CuMn(CO3)2 in P21/c, #14 was studied in r²SCAN+U, where its shear modulus equals 49 GPa and its Young's modulus equals 128 GPa.

Within r²SCAN+U, Na2FeO3 in Cc is found to have a shear modulus of 43 GPa and a Young's modulus of 106 GPa.

Y11Sb5O28 in Pm, #6 was studied in r²SCAN, where its shear modulus equals 86 GPa and its Young's modulus equals 217 GPa.

Within r²SCAN, MnCo2B in Amm2 is found to have a shear modulus of 109 GPa and a Young's modulus of 276 GPa.

Cr4TcMn5H10 in P4/mmm, #123 was studied in r²SCAN, where its shear modulus equals 121 GPa and its Young's modulus equals 288 GPa.

α-LiAlO2 was studied in r²SCAN, where its shear modulus equals 115 GPa and its Young's modulus equals 278 GPa.

Within r²SCAN+rVV10, GaGe2Sb in Pmma, #51 is found to have a shear modulus of 38 GPa and a Young's modulus of 94 GPa.

Within r²SCAN+rVV10, YZr4O3N3I4 in Pmm2, #25 is found to have a shear modulus of 30 GPa and a Young's modulus of 74 GPa.